Calculations on W replacing Ti (W_Ti) in TiNb5 (C2/m, No. 12) (1 out of 4) with DFT-r2SCAN yield a substitution energy E_sub of -0.19 eV.
With DFT-r2SCAN, we obtain for Te substituting for Se in PtBi2Se (R-3m) (1 in 7) a substitution energy E_sub of 0.32 eV.
Calculations on Li replacing Cu (Li_Cu) (next to 4 Cu, 4 Mg and 4 Pd) in Mg2Pd3Cu3 (Pmmm, No. 47) (1 out of 12) with DFT-HSE06 (remark: doubtful: it includes the strain energy of another functional's geometry) yield a substitution energy E_sub of -0.20 eV.
Calculations on Rh replacing Si (Rh_Si) in Ba3SiO5 (I4/mcm, No. 140) (1 out of 4) with DFT-PBEsol yield a substitution energy E_sub of 9.04 eV.